Simulation summary

Within r2SCAN meta-GGA, Ca2TiRh5Si2 in P4/mbm is found to have a Ca 3d partial density of states at the Fermi level per eV per Ca atom of 0.096, a Ti 3d partial density of states at the Fermi level per eV per Ti atom of 0.56, a Rh 4d partial density of states at the Fermi level per eV per Rh atom of 0.31 and a Si 3p partial density of states at the Fermi level per eV per Si atom of 0.15.

Within r2SCAN meta-GGA, BiAu14Ca3 in P3m1 is found to have a resistivity–mean free path product along the worst axis of 44.4 ×10⁻¹⁶ Ω m².

HgCs2O2 in I4/mmm was studied in r2SCAN+rVV10, where its density of states effective mass for electrons equals 2.6 m_0, its effective density of states in the conduction band at 300 K equals 1.1e+20 per cm³, its ΔE to next CB equals 1.45 eV, its hole effective mass equals 1.9 m_0, its hole density-of-states effective mass equals 4.4 m_0 and its 300 K effective density of valence-band states NV equals 2.3e+20 per cm³.

Ga6Pt4Ca in P-6m2 was studied in r2SCAN meta-GGA, where its intensity reflection coefficient at 450 nm equals 51 %, its intensity reflection coefficient at 550 nm equals 66 %, its intensity reflection coefficient at 633 nm equals 70 % and its intensity reflection coefficient at 650 nm equals 70 %.

Within r2SCAN meta-GGA, G-phase Co16Sc6Si7 is found to have an intraband plasma frequency of 1.44 eV, a root-mean-square Fermi velocity of 1.18 ×10⁵ m/s and a ρ·λ of 31.9 ×10⁻¹⁶ Ω m².

AlCu5 in Amm2 was studied in r2SCAN meta-GGA, where its electric field gradient Vzz at Al equals 0.10 ×10²¹ V/m², its η of the EFG at Al equals 0.02, its Al quadrupolar coupling magnitude equals 0.357 MHz and its highest Al NQR frequency equals 0.107 MHz.

Mg3Ni2Ge3 in Cmcm was studied in r2SCAN meta-GGA, where its L* (CIELAB colour) equals 76, its redness (a*) equals 5, its b* equals 3 and its C*ab equals 6.

Y3RuPt2In2Sn in Amm2 was studied in r2SCAN meta-GGA, where its magnitude of the Ru spin magnetic moment with spin-orbit coupling equals 0.44 Bohr magnetons.